First-principles data

- diffusion of the As interstitial or interstitialcy along the Σ19 (331)[1-10] symmetric tilt grain boundary in diamond-cubic Si, charge 0: DD-PBE0 (remark: not checked against measurements; may depend on the cell's width) migration barrier Em, [11-6] direction 2.31 eV, minimum migration barrier over directions, relative to the bulk value 0.38 eV, migration barrier in the easiest direction minus the bulk's, plus the segregation energy -1.45 eV
- the Si adatom on Si-terminated C49 TiSi2(010), ideal cut, lowest-energy termination: r2SCAN (remark: this method missed its lab check on pure metals' adatoms; this ideal face wouldn't be stable in equilibrium) hopping barrier along [100] 0.69 eV, migration energy barrier Em along [100] with respect to the path's lowest metastable configuration 0.20 eV, energy barrier to migration at right angles to [100] 0.77 eV, saddle-point energy for migration across [100] relative to the path's lowest metastable state 0.20 eV
- hcp Co (P63/mmc), Nb migration by the vacancy mechanism, path: the lowest for long-range travel, on Co's site, paired with a vacancy of Co: PBEsol E_mig 1.27 eV
- tungsten carbide W2C (P-31m), Si_i diffusion: HSE06 on r2SCAN geometries (remark: not checked against measurements; a hybrid on so coarse a k-mesh is unreliable in a metal) migration barrier within the (001) plane 1.15 eV
- wurtzite AlN (P63mc), Au migration by the interstitial mechanism, path: the lowest for long-range travel within one plane, charge +1: r2SCAN (remark: not checked against measurements) E_mig 1.25 eV, ΔVm (> 0 if the migration barrier rises under compression) 2.0 Å^3, slope of migration energy vs. tensile biaxial strain in the (001) plane -75 meV/%, min. dE_m/dε over orientations (uniaxial stress ∥ [100], tensile ε > 0) -32 meV/%, highest change in migration barrier per unit tensile strain over all orientations, uniaxial stress along [100] -15 meV/%
- face-centered cubic Au, F_i diffusion, path: the lowest for long-range travel: RPBE E_mig 0.34 eV
- titanium nitride Ti2N (P42/mnm), Ru_i diffusion: optB86b-vdW on r2SCAN geometries (remark: not checked against measurements; a lower, disordered structure isn't counted) activation energy for migration in the [001] direction 0.14 eV, barrier to long-range 3D migration 2.14 eV, E_sol of Ru at the highest saddle point (μ_Ru = E_bulk) 4.40 eV
- diffusion of the Al self-interstitial along the (101)[010] symmetric tilt grain boundary in θ-CuAl2: RPBE (remark: not checked against measurements; the defect's lowest form includes an antisite, and might come apart; a lower structure of the clean boundary exists) migration barrier Em, [010] direction 0.47 eV, migration barrier Em, [-101] direction 0.47 eV, minimum migration barrier over directions, relative to the bulk value -0.25 eV, migration barrier in the easiest direction minus the bulk's, plus the segregation energy -0.90 eV
- Si vacancy on Si-terminated W5Si3-type W5Si3(110), surface reconstruction not considered: RPBE (remark: the same calculation in r2SCAN missed its lab check on pure metals' adatoms; uses lower magnetic states in which it wasn't relaxed; another, rearranged cut of this plane is lower) hopping barrier along [001] 0.93 eV, E_f + Em, diffusion ∥ [001], stoichiometric, 300 °C 1.15 eV
- monoclinic ZrO2 (P21/c), Ti migration by the vacancy mechanism, path: the lowest for long-range travel along one line, on Zr's site, paired with a vacancy of Zr, charge -4: PBEsol (remark: not checked against measurements) E_mig 2.20 eV
- MnP-type NiSi, diffusion of Ni-site Au via Ni vacancies, path: the lowest for long-range travel along one line: RPBE (remark: not checked against measurements) E_mig 2.32 eV
- diffusion of the interstitial Al along the Σ3 (112)[1-10] symmetric tilt grain boundary in rock-salt TiN: RPBE (remark: not checked against measurements; a path might leave an antisite behind) migration barrier Em, [11-1] direction 4.67 eV, minimum migration barrier over directions, relative to the bulk value 0.47 eV, migration barrier in the easiest direction minus the bulk's, plus the segregation energy -6.39 eV
- diffusion of the Al vacancy along the Σ5 (210)[001] symmetric tilt grain boundary in CsCl-type NiAl: r2SCAN (remark: not checked against measurements) migration barrier Em, [001] direction 0.87 eV, migration barrier Em, [1-20] direction 1.71 eV, minimum migration barrier over directions, relative to the bulk value -1.12 eV, migration barrier in the easiest direction minus the bulk's, plus the segregation energy -1.48 eV
- cubic Y2O3, Ga_i diffusion, path: the lowest for long-range travel, charge +1: PBEsol (remark: not checked against measurements) E_mig 0.46 eV
- Nb2N (P-31m), Ag migration by the vacancy mechanism, on Nb's site, paired with a vacancy of Nb: HSE06 on r2SCAN geometries (remark: not checked against measurements; a hybrid on so coarse a k-mesh is unreliable in a metal; activation energies built on it missed their lab check) migration barrier within the (001) plane 3.49 eV
- Ti5Si3 (P63/mcm), Ni migration by the interstitial mechanism: optB86b-vdW on r2SCAN geometries (remark: not checked against measurements) activation energy for migration in the [001] direction 0.30 eV, barrier to long-range 3D migration 2.45 eV, E_sol of Ni at the highest saddle point (μ_Ni = E_bulk) 0.59 eV
- W (Pm-3n), W diffusion via vacancies, diffusion of a constituent element: r2SCAN (remark: not checked against measurements) barrier to long-range 3D migration 2.97 eV
- diffusion of the Si vacancy along the coincidence interface of Si-terminated CoSi2(111) with Ru(0001), 7:13 lattice match, 5.2° rotation, strains of 2% and 2% in Ru: PBEsol (remark: the same calculation in r2SCAN missed its lab check; an idealized interface) migration barrier Em, [-101] direction 1.30 eV, migration barrier Em, [1-21] direction 1.30 eV, minimum migration barrier over directions, relative to the bulk value -0.43 eV, migration barrier in the easiest direction minus the bulk's, plus the segregation energy -1.03 eV
- monoclinic HfO2, Zr_i diffusion, path: the lowest for long-range travel along one line, charge +4: r2SCAN (remark: not checked against measurements) E_mig 2.33 eV
- hexagonal close-packed Ru, N_i diffusion, path: the lowest for long-range travel along one line: RPBE E_mig 0.87 eV
- palladium silicide PdSi (Pnma), complex of one Pd atom on an Si site and one Si vacancy: r2SCAN (remark: this method missed its lab check on diffusion in compounds) Em along b 0.67 eV, activation energy for diffusion along b (formation + migration), stoichiometric crystal at 300 °C 3.31 eV, migration barrier along the b axis relative to the lowest metastable state on the path 0.41 eV
- intermetallic Al5W (P6322), V_Al defect: r2SCAN (remark: this method missed its lab check on diffusion in compounds) basal-plane migration energy 0.62 eV, sum of defect formation energy and basal-plane migration barrier, stoichiometric crystal at 300 °C 2.08 eV, c-axis migration barrier 0.87 eV, Q∥c (formation plus migration), stoichiometric crystal at 300 °C 2.33 eV
- diffusion of the Co vacancy along the Σ3 (112)[1-10] symmetric tilt grain boundary in fluorite CoSi2: r2SCAN (remark: not checked against measurements) migration barrier Em, [1-10] direction 1.68 eV, migration barrier Em, [11-1] direction 3.62 eV, minimum migration barrier over directions, relative to the bulk value -0.94 eV, migration barrier in the easiest direction minus the bulk's, plus the segregation energy -1.77 eV
- hafnium nitride HfN (Fm-3m), Zn_i diffusion: optB86b-vdW on r2SCAN geometries (remark: not checked against measurements) barrier to long-range 3D migration 2.61 eV, E_sol of Zn at the highest saddle point (μ_Zn = E_bulk) 10.88 eV, energy cost of the true interstitial over the most stable form, where it replaces a host atom on its site 1.58 eV, Em for the direct interstitial mechanism, solute never residing on a host site 1.03 eV
- theta-Al2O3 (C2/m), Cu_i diffusion, path: the lowest for long-range travel along one line, charge +1: r2SCAN (remark: not checked against measurements) E_mig 0.07 eV, ΔVm (> 0 if the migration barrier rises under compression) -0.4 Å^3, slope of migration energy vs. tensile biaxial strain in the (001) plane 9 meV/%, strain derivative of the migration barrier for uniaxial stress along [100] (tensile strain positive) -2 meV/%
- zinc-blende InP (F-43m), Li_i diffusion, path: the lowest for long-range travel, charge +1: r2SCAN E_mig 0.62 eV
- Al3Li (Pm-3m), Al vacancy: PBEsol (remark: the same calculation in r2SCAN missed its lab check on diffusion in compounds; its lowest form is Li vacancy plus Li on Al's site) E_mig 0.69 eV, Q (formation plus migration), stoichiometric crystal at 300 °C 1.61 eV, saddle-point energy relative to the unreconstructed defect 0.64 eV
- β-Ga2O3, S_i diffusion, path: the lowest for long-range travel along one line, charge 0: PBEsol (remark: not checked against measurements) E_mig 0.26 eV
- titanium aluminum nitride Ti2AlN (P63/mmc), W diffusion by exchange with a vacancy, on the Al sublattice, in a pair with one Al vacancy: PBEsol on r2SCAN geometries (remark: not checked against measurements; activation energies built on it missed their lab check) migration barrier within the (001) plane 1.04 eV, highest transition-state energy among the impurity hops, referenced to the ground-state impurity–vacancy complex 1.04 eV
- tantalum carbide Ta2C (P-3m1), Ag_i diffusion: optB86b-vdW on r2SCAN geometries (remark: not checked against measurements; a lower, disordered structure isn't counted) migration barrier within the (001) plane 2.72 eV, upper bound on the migration barrier for three-dimensional diffusion 3.16 eV, E_sol of Ag at the highest saddle point (μ_Ag = E_bulk) 10.79 eV
- diffusion of the Al vacancy along the coincidence interface of RuAl(110) with Ti-terminated TiN(111), 13:21 supercell match, relative rotation 11.3°, with the strain (1.7% and -1.2%) applied to TiN: PBEsol (remark: the same calculation in r2SCAN missed its lab check; an idealized interface) migration barrier Em, [001] direction 2.62 eV, migration barrier Em, [1-10] direction 2.62 eV
- indium gallium zinc oxide InGaZnO4 (P2/m), Be_i diffusion, with its cations ordered, path: the lowest for long-range travel along one line, charge +2: PBEsol (remark: not checked against measurements) E_mig 1.08 eV